Calculated properties

Task: estimate the r²SCAN on r²SCAN+rVV10 geometries result for a free-standing (101) film of 6 cation layers cut from tetragonal (P42/nmc) ZrO2 (indexed on a 3.6 × 3.6 × 5.2 Å cell, with 2 H2O taken up on each face, doped with 1 Sr for Zr and 1 O vacancy per 45 Å² cell, dopants in the second cation layer) (remark: not checked against measurements; includes a lasting rearrangement of the host).
Answer: dopant solution energy (rocksalt SrO consumed, monoclinic ZrO₂ formed) -0.165 eV per Sr